Simulation summary

[M08-SO] CdGa4As4Se (space group R3m): calculated smallest direct gap = 2.651 eV
[DFT (PBEsol)] CNiV (space group P-62m, no. 189): density of states within about 0.2 eV of the Fermi level = 0.859 states/eV per atom, spin polarisation near the Fermi level = 4.65 %, shear modulus (Hill average) = 142.0 GPa, Young's modulus (Hill average) = 370.5 GPa, elastic constant C11 = 505.5 GPa, elastic constant C12 = 230.4 GPa